At the HSE level, Cr on Si's site in 4H-SiC in P63mc (4H polytype, charge -2, spin 2, on the quasi-cubic site of Si, about C3v symmetry, nucleus: Cr with 4 C at 2.05 to 2.07 Å, part of the defect and with the most spin) (remark: transition-metal guests' couplings missed their lab check; the orbital term is left out, and may be large) shows a ⁵³Cr hyperfine tensor eigenvalue with the smallest absolute value of 10.0 MHz, a ⁵³Cr principal hyperfine coupling constant (intermediate in magnitude) of 10.0 MHz, a ⁵³Cr principal hyperfine coupling constant (largest in magnitude) of 26.0 MHz and a core-polarization contribution to the ⁵³Cr isotropic hyperfine constant of 45.1 MHz.